Simulation summary

Within LAK on r²SCAN geometries, an O atom (bonded to 1 In, 1 Ga and 2 Zn; 2.96 Å from the defect) at an O vacancy holding one H (charge -1; as H on metal; the missing O was bonded to 2 Ga and 1 Zn; nearest metals Ga at 1.6 Å, Zn at 1.7 Å, Ga at 2.1 Å, Ga at 3.1 Å and Zn at 3.5 Å) in amorphous InGaZnO4 (cooled at 3 K/ps) (remark: such values missed their lab check; a learned potential made the glass; it may ionize in a larger cell; metals trap two of the electrons, and in HSE06 such forms are almost never as stable as charge +1; the sign means little, as η is near 1) is found to have a C_Q(¹⁷O) of 2.03 MHz.
4H-SiC (P63mc) with Al on 2.78% of the C sites (1.3×10²¹ cm⁻³) (periodic array of neutral dopants, site beside 4 Si (quasi-cubic), at the undoped r2SCAN lattice, site symmetry 3m, no spin-orbit coupling) was studied in TASK on r²SCAN geometries (remark: not checked against measurements; another form is close in energy, and other methods may prefer it), where its mag. moment/dopant equals 1 Bohr magnetons, its μ(Al) equals 0.15 Bohr magnetons and its local magnetic moment on the neighbors of Al equals 0.21 Bohr magnetons.
Within LC-ωPBE-D3(BJ)/SMD//B3LYP-D4, the aqueous scission of the silicon–oxygen bond in SiF₃-OSi(OSiH₃)₃ (a molecular model for SiO₂) by HF in the presence of H₃O⁺ (3 further explicit waters, etchant at 1 mol/L, its parts already together, associative path) (remark: this method missed its lab check) is found to have a ΔG‡(25 °C, largest rise from reactants or any earlier minimum) of 52.1 kJ mol⁻¹ and a lg(k/s⁻¹) per bond from Eyring theory at 25 °C and c(preassociated etchant) = 1 mol/L of 3.7.
an adsorbed layer of carbon atoms on the N termination of epsilon-TaN(101̄1) (1.12 nm² cell) was studied in r²SCAN+rVV10//rev-vdW-DF2 (remark: not checked against measurements; the surface itself rearranges; lies above a mixture of thinner and denser layers in rev-vdW-DF2), where its mean energy of formation per adsorbate from CH₄(g) and H₂(g) at 7.1 per nm² equals 2.93 eV.
the surface reaction SiH₂F_ads → SiH₂_ads + F_ads on single-crystal Ru(0001) was studied in rev-vdW-DF2 (remark: this method missed its lab check), where its transition-state energy relative to the adsorbed reactant equals 1.44 eV.
the aqueous oxidation of the Si-As bond of SiH2(OH)-AsH2 (a cluster model of arsenic-doped silicon) by HO2⁻ (3 further explicit waters, etchant at 1 mol/L, multistep oxidation) was studied in ωB97M-V/SMD//B3LYP-D4 (remark: this method missed its lab check), where its ΔG‡(25 °C, largest rise from reactants or any earlier minimum) equals 37.3 kJ mol⁻¹, its per-bond log10 TST rate (rate in s⁻¹) for 1 M etchant at T = 25 °C equals 6.3 and its log k_2 (Eyring, per bond, k_2 in M⁻¹ s⁻¹, 25 °C, infinite dilution) equals 8.1.
Within harmonic transition-state theory on rev-vdW-DF2, the formation of CCCC* and adsorbed atomic carbon from CCCCC* on Al-terminated gamma-TiAl(110) (remark: this method missed its lab check on barriers; the saddle has no imaginary mode on a rigid slab) is found to have a log10(k_f/s⁻¹) at 200 °C of -5.1, a log10(k_f/s⁻¹) at 300 °C of -1.8, a log10(k_f/s⁻¹) at 400 °C of 0.5 and a log10 of the reverse rate coefficient in s⁻¹ per surface site at 300 °C, for unit coverages of the reacting species of 2.2.
A N-site vacancy in β-Si₃N₄ (on the N site with 3 Si neighbours at a mean 1.74 Å, net spin 1 μB at charge -2 and 0 μB at charge -3) was studied in DD-r²SCAN (remark: a lower electronic state was found; such values missed their lab check), where its PL FWHM (0 K, hole capture, initial charge -3) equals 0.65 eV.
A defect pair of a H interstitial defect and a substitutional C dopant in c-Si (charge 0, C3v symmetry, local vibrational mode: the 2nd highest of 4, a bend or wag of H across its bond to C, 2-fold degenerate) was studied in r2SCAN, where its proportion of the vibrational mode's kinetic energy localised on the hydrogen of the defect equals 0.89 and its proportion of the vibrational mode's kinetic energy localised on the carbon of the defect equals 0.10.
Within PBEsol, Ru migration by the vacancy mechanism in Mo [Im-3m] (path: the lowest for long-range travel, on Mo's site, paired with a vacancy of Mo) (remark: a rival form or path lies close; this method missed its lab check) is found to have a lowest eigenvalue of the saddle-point elastic dipole tensor relative to the orientation-averaged ground state (positive for lattice expansion) of -4.4 eV, a middle principal value of the elastic dipole difference between the transition state and the orientational average of the ground state, positive for expansion of 1.4 eV and a maximum eigenvalue of the elastic dipole difference P_saddle − ⟨P_gs⟩, with ⟨ ⟩ the average over orientations (positive = expansive) of 1.7 eV.
gaseous Ga2(C6H12NO)2(Me)4 in the saturated vapor over solid Ga2(C6H12NO)2(Me)4 (C6H12NO has SMILES CC([O-])=NC(C)(C)C) (molecular crystal, space group P-1, hypothetical packing copied from the Al analogue) was studied in r²SCAN-D4//rev-vdW-DF2 (remark: the same calculation in rev-vdW-DF2 missed its lab check on differences between like compounds; melting and decomposition are ignored; this method overstates metal-organics' vapor pressures, on average over tenfold; a free molecule has an imaginary mode), where its mole fraction in the saturated vapor at a total pressure of 1 Torr equals 0.00081.
the •Si≡N3 defect near the interface of Si₃N₄ on polar-face GaN (5.1 Å into the amorphous Si3N4 from interface 2, the N face, (000-1), of GaN against Si3N4, total charge 0, reaction: Si• + HF → Si-F + H) was studied in HSE06 (remark: one path at one site in one model; not checked against measurements), where its E_FS − E(DB⁰) − E(HF, gas) equals -0.33 eV and its ΔE of reaction, isolated reactants to isolated products equals -0.54 eV.